Compound; Symmetry; Method; Calculated band gap [eV]
AuBr; I41/amd; HSE06 hybrid DFT; 2.70